Computed values

formula  theory  remark  result
a single Al adatom on Au(100)  transition-state theory on RPBE with r2SCAN+rVV10's prefactor  the same calculation in r2SCAN+rVV10 missed its lab check on barriers; the prefactor is assumed, and may be tenfold off; only a scale, as the barrier is under 3 kT  Γex per path for adatom exchange with a surface atom at 25 °C 5.7e+12 s⁻¹; Γex per path for adatom exchange with a surface atom at 100 °C 5.9e+12 s⁻¹; Γex per path for adatom exchange with a surface atom at 250 °C 6.1e+12 s⁻¹; Γex per path for adatom exchange with a surface atom at 400 °C 6.3e+12 s⁻¹
W monomer on Al(111) with a quarter of the first-layer atoms replaced by Ru  transition-state theory on r2SCAN+rVV10  not checked against measurements; the adatom is metastable, as it's lower once it enters or rearranges the surface; a lower route may have been missed; the adatom is partly embedded, or the surface buckles under it; probably depends on the cell's size; functionals disagree on its spin; the added element's arrangement is assumed; the prefactor is assumed, and may be tenfold off; only a scale, as the barrier is under 3 kT  Γex per path for adatom exchange with a surface atom at 400 °C 4.3e+11 s⁻¹
single gallium atom on the (100) face of iridium  transition-state theory on PBEsol with r2SCAN+rVV10's prefactor  the same calculation in r2SCAN+rVV10 missed its lab check on barriers; the prefactor is assumed, and may be tenfold off  Γex per path for adatom exchange with a surface atom at 25 °C 1.6e-15 s⁻¹; Γex per path for adatom exchange with a surface atom at 100 °C 5.8e-10 s⁻¹; Γex per path for adatom exchange with a surface atom at 250 °C 0.0012 s⁻¹; Γex per path for adatom exchange with a surface atom at 400 °C 3.9 s⁻¹
single tantalum atom on the (100) face of palladium  transition-state theory on RPBE with PBEsol's prefactor  the same calculation in r2SCAN+rVV10 missed its lab check on barriers; the adatom is metastable, as it's lower once it enters or rearranges the surface; the program warned about an electronic state; the slab's magnetism may be an artefact; the prefactor is assumed, and may be tenfold off; only a scale, as the barrier is under 3 kT  Γex per path for adatom exchange with a surface atom at 250 °C 2.8e+11 s⁻¹; Γex per path for adatom exchange with a surface atom at 400 °C 4.9e+11 s⁻¹